{"formula": "gaseous SiMe3(nBu)⁺", "case": "doublet, cation of: butyltrimethylsilane", "xc": "ωB97X-D3(BJ)", "shortest Si–C bond length (central atom to ligand) [Å]": 1.842, "longest centre–ligand distance r_max(Si–C) [Å]": 2.183, "smallest carbon–silicon–carbon angle [deg]": 99, "∠(C–Si–C)_max [deg]": 117}
{"formula": "gaseous SiMe2(nBu)⁺", "case": "singlet, cation of: butyldimethylsilicon", "xc": "ωB97X-D3(BJ)", "shortest Si–C bond length (central atom to ligand) [Å]": 1.833, "longest centre–ligand distance r_max(Si–C) [Å]": 1.839, "smallest carbon–silicon–carbon angle [deg]": 117, "∠(C–Si–C)_max [deg]": 120}
{"formula": "gaseous SiMe3(CF3)⁺", "case": "doublet, cation of: trimethyl(trifluoromethyl)silane", "xc": "ωB97X-D3(BJ)", "shortest Si–C bond length (central atom to ligand) [Å]": 1.833, "longest centre–ligand distance r_max(Si–C) [Å]": 2.471, "smallest carbon–silicon–carbon angle [deg]": 96, "∠(C–Si–C)_max [deg]": 119}
{"formula": "gaseous SiMe2(OiPr)", "case": "name: isopropoxodimethylsilicon", "xc": "ωB97X-D3(BJ)", "shortest Si–C bond length (central atom to ligand) [Å]": 1.871, "longest centre–ligand distance r_max(Si–C) [Å]": 1.882, "Si–O interatomic distance [Å]": 1.656, "angle between two Si–C bonds [deg]": 111, "smallest angle between Si–C and Si–O bonds at the same Si atom [deg]": 106, "largest angle subtended at Si by C and O [deg]": 111}
{"formula": "carborundum", "sg": "P6₃mc", "case": "4H polytype, pure shear stress on the (0001) plane in the [1-100] direction", "xc": "r²SCAN", "shortest Si–C bond length at peak stress among bonds present in the unstrained crystal [Å]": 1.81, "max. Si-C interatomic distance at max. stress (zero-strain neighbor list) [Å]": 2.05}
{"formula": "gaseous Si(iPr)4⁺", "case": "doublet, cation of: tetraisopropylsilane", "xc": "ωB97X-D3(BJ)", "shortest Si–C bond length (central atom to ligand) [Å]": 1.866, "longest centre–ligand distance r_max(Si–C) [Å]": 2.217, "smallest carbon–silicon–carbon angle [deg]": 100, "∠(C–Si–C)_max [deg]": 119}
{"formula": "gaseous SiMe3(iBu)", "case": "name: isobutyltrimethylsilane", "xc": "ωB97X-D3(BJ)", "shortest Si–C bond length (central atom to ligand) [Å]": 1.876, "longest centre–ligand distance r_max(Si–C) [Å]": 1.885, "smallest carbon–silicon–carbon angle [deg]": 108, "∠(C–Si–C)_max [deg]": 112}
{"formula": "gaseous SiMe2(nBu)⁻", "case": "singlet, anion of: butyldimethylsilicon", "xc": "ωB97X-D3(BJ)", "shortest Si–C bond length (central atom to ligand) [Å]": 1.947, "longest centre–ligand distance r_max(Si–C) [Å]": 1.955, "smallest carbon–silicon–carbon angle [deg]": 96, "∠(C–Si–C)_max [deg]": 100}